Computed values

Crystal	Space group	Case	Theory	Remark	Result
P-4m2 phase of GaAlAs2 with silicon substituted for 6.25% of its gallium atoms (6.8×10²⁰ dopants per cm³)	-	ordered alloy, neutral dopants in a periodic supercell, undoped r2SCAN lattice parameters, without SOC	HSE06 on r²SCAN geometries	not checked against measurements	band velocity at E_F normalised to the undoped value after correction for band folding by the dopant array 0.99; Bloch character of the unfolded band at the Fermi energy 90 %; projection of the band onto Si atoms at the Fermi surface 7.2 %; host band weight on the substitution site before doping (at the Fermi surface) 3.0 %
Si0.5Ge0.5(100) surface with OH on the dimer Si and H on the dimer Ge, in a zigzag pattern along each row	-	band of the bend of GeH bonded to Ge and two Si (2 modes per cell) at the reacting site before the step O-H* + SiMe3(NMe2) → O-SiMe3* + HNMe2, 1.2 nm² surface cell	r²SCAN+rVV10	one random arrangement of the alloy	intensity-weighted mean harmonic frequency 562 1/cm; ν̃_harm with H replaced by ²H 401 1/cm
HfF4(100) with one added HfF4 unit	-	reaction HfH4* → HfH4(g) at the added Hf atom (originally bonded to 6 F), 1.52 nm² cell	rev-vdW-DF2//r²SCAN+rVV10	not checked against measurements	ΔE_des of the etch product 3.60 eV
Al3Sc thermal ALD (Sc(Me-amd)3/purge/AlCl3/purge/H2/purge) on Al3Sc(111) with mixed Al/Sc termination	-	doses: 10 Pa for 2 s then 100 Pa for 10 s then 100 Pa for 10 s, with 5 s purges, Me-amd: N,N'-dimethylacetamidinate	a mean-field microkinetic model on optB88-vdW//rev-vdW-DF2 (worse than guessing on published processes)	this model missed its lab check; the precursor already loosens a ligand as it lands; the model has no sink for the precursor's carbon, so any that stays limits growth; saturation is unsure, as dense layers rebuild the surface; no growth of Al3Sc, with solid ScN favoured; that may be false, as this functional puts deposition too far uphill	net growth per cycle (GPC) of Al at 100 °C 0.0058 atoms/nm²; net growth per cycle (GPC) of Sc at 100 °C 0.00 atoms/nm²; net growth per cycle (GPC) of Al at 300 °C -0.16 atoms/nm²; net growth per cycle (GPC) of Sc at 300 °C -0.052 atoms/nm²
Ge (germanium)	Fd-3m	ordered alloy with gallium at a site fraction x = 1/16 on the germanium sublattice, cell formula Ge15Ga, SG R3m, charge 0	DFT (r2SCAN)	-	average cell edge a reduced to the host unit cell 5.682 angstrom
isolated Pt adatom at the B-type step (triangular microfacet) on Au(111)	-	-	transition-state theory on RPBE with r²SCAN+rVV10's prefactor	the same calculation in r2SCAN+rVV10 missed its lab check on barriers; the adatom is metastable, as it's lower once it enters or rearranges the surface	hop-over (roll-over) step-descent rate per path at 25 °C 22 s⁻¹; hop-over (roll-over) step-descent rate per path at 100 °C 3600 s⁻¹; hop-over (roll-over) step-descent rate per path at 250 °C 1.2e+06 s⁻¹; hop-over (roll-over) step-descent rate per path at 400 °C 2.9e+07 s⁻¹
cleavage of CHCHCHCHC* into CCHCHCHC* and H* on the Al/Cu-terminated (101) surface of θ-phase CuAl2	-	-	harmonic transition-state theory on r²SCAN+rVV10//rev-vdW-DF2	the same calculation in rev-vdW-DF2 missed its lab check on barriers; the surface itself rearranges	log10 of the forward rate constant in s⁻¹ at 200 °C 0.5; log10 of the forward rate constant in s⁻¹ at 300 °C 2.7; log10 of the forward rate constant in s⁻¹ at 400 °C 4.3; lg(k_rev/s⁻¹) at 300 °C, site-normalised, unit coverages 3.6
Rh (rhodium)	Fm-3m	(111) cleavage with Os replacing Rh atoms at the fracture plane, Os coverage 4.0 atoms nm⁻² or 1 per 4 primitive 1×1 cells, no net cell charge, cleavage through a 2.19 Å interlayer gap	DFT (r2SCAN)	this method missed its lab check; r2SCAN probably overstates the clean faces' magnetism	change in relaxed work of separation per Os atom (bulk-to-surface segregation energy, negative if embrittling) 0.39 eV; relative change in relaxed W_sep vs. the pure crystal 5.5 %